| formula | symmetry | method | result |
|---|---|---|---|
| tetragonal F4FeRb | P4/mmm | r²SCAN | modulus of rigidity (G) 16 GPa; Young's modulus of elasticity 45 GPa |
| orthorhombic CoO3Te | Pnma | r2SCAN+U | calculated minimum direct band gap 2.84 eV |